Calculated properties

Formula & Space group & Case & Theory & Remark & Result \\
\hline
Sc3GeSe2 & Immm & -1.5% uniaxial strain along [100] & DFT-HSE06 & - & theoretical bandgap energy 0.00 eV \\
chalcopyrite BeSiP$_{2}$ & - & - & DFT-r2SCAN & - & average volume per atom 16.7 Å³ per atom \\
Ga$_{5}$InAs$_{3}$Sb$_{3}$ & P3m1 & biaxially strained by +2.4% in the (0001) plane & DFT-HSE06 & - & average volume per atom 27.8 Å³ per atom \\
ordered Hg$_{0.25}$Zn$_{0.75}$Te & Amm2 & - & DFT-HSE06 & - & average volume per atom 30.5 Å³ per atom \\
CuAg$_{2}$SbSe$_{4}$ & I$\bar{4}$ & - & DFT-PBEsol & without LO-TO splitting & highest phonon wavenumber at q = 0 (without LO–TO splitting) 212 1/cm \\
ordered Ge$_{0.25}$Si$_{0.75}$O$_{2}$ & C2/m & - & optB88-vdW & - & average volume per atom 8.4 Å³ per atom \\
Mg2PAs3 & Cmc21 & - & DFT-HSE06 & - & average volume per atom 24.3 Å³ per atom \\
BeCdGe2As4 & I-42m & - & r²SCAN+SOC & doubtful: it includes the strain energy of another functional's geometry & heat of formation -0.15 eV atom⁻¹ \\
GaInNAs & Pmc2$_{1}$ & - & LAK & - & theoretical smallest direct gap 0.348 eV \\
AuFeF$_{6}$ & R$\bar{3}$ & (10$\bar{1}$0) biaxial strain, ε$_{∥}$ = +1.6%, ε$_{⊥}$ = 0 & MACE-MPA-0 (machine-learned potential) & - & softest optical mode frequency at q = 0 (negative if unstable) 57.10 1/cm \\
GeSi7 & Cm & - & LC-ωPBE & - & average volume per atom 19.8 Å³ per atom \\
Au$_{3}$Hf$_{2}$Mg & P4/mmm & - & DFT-r2SCAN & without LO-TO splitting & highest phonon wavenumber at q = 0 (without LO–TO splitting) 234 1/cm \\
PtNb$_{2}$ & I4/mcm & pressurized to 12 GPa & r²SCAN+SOC & - & DOS within ~0.2 eV of E$_{F}$ 0.835 states/eV per atom \\
BiAgS & Pnma & using the AgSbS cell parameters & DFT-PBEsol & - & DOS within ~0.4 eV of E$_{F}$ 0.135 states/eV per atom \\
ZnCd$_{2}$MgSe$_{4}$ & Pm & pressurized to 1 GPa & DFT-PBEsol & - & softest optical mode frequency at q = 0 (negative if unstable) 29.74 1/cm \\
GaCu$_{3}$Zr$_{2}$ & R$\bar{3}$m & - & DFT-r2SCAN & doubtful & highest spin magnetic moment among all atomic sites 0.854 μ_B \\
AgHg2GaS4 & I-42m & -1% biaxial strain in the (001) plane & DFT-HSE06 & without LO-TO splitting & highest phonon wavenumber at q = 0 (without LO–TO splitting) 337 1/cm \\
Cd$_{2}$BaCs$_{2}$O$_{4}$ & C2/m & - & DFT-HSE06 & - & softest optical mode frequency at q = 0 (negative if unstable) 41.06 1/cm \\
Sr2LuAsO6 & C2/m & - & DFT-PBEsol & - & bulk elastic modulus 159 GPa \\
BaCaZn2Al2 & P-3m1 & - & PET-OMAD-S (machine-learned potential) & without LO-TO splitting & highest phonon wavenumber at q = 0 (without LO–TO splitting) 269 1/cm \\
Co$_{2}$MnMg & P4/mmm & (001) biaxial strain, ε$_{∥}$ = -2.25%, ε$_{⊥}$ = 0 & DFT-HSE06 & doubtful: it relaxed to a cell whose proportions differ from the given one's by over 8%; without LO-TO splitting & highest phonon wavenumber at q = 0 (without LO–TO splitting) 267 1/cm \\
Ga$_{4}$As$_{2}$BiP & I$\bar{4}$ & biaxially strained by -0.8% in the (110) plane & AM05 & - & theoretical bandgap energy 0.00 eV \\
ordered PtS$_{1.5}$Te$_{0.5}$ & P3m1 & - & rVV10 & - & average volume per atom 20.7 Å³ per atom \\
Zn$_{2}$BeTe$_{3}$ & Imm2 & - & DFT-PBEsol & - & heat of formation -0.38 eV atom⁻¹ \\